PPtRu (F$\bar{4}$3m), (110) surface plane, film 15.7 angstroms in thickness / PBEsol (remark: doubtful) / DOS near E$_F$ (about ±0.2 eV): 0.511 states/eV per atom
PtNi2Cu3Al6 (P4mm) / PBEsol / DOS near E$_F$ (about ±0.4 eV): 0.260 states/eV per atom
CoPt$_3$ (I4/mmm), (100) surface plane, film 7.6 angstroms in thickness / PBEsol / workfunction: 5.5 eV
PtSe$_2$Te$_2$Zr (P3m1), neutral Zr vacancy (next to 6 Se), 36-atom supercell, referenced to the pure elements / rev-vdW-DF2 (remark: doubtful: it includes the strain energy of another functional's geometry) / formation energy E$_f$: 5.8 eV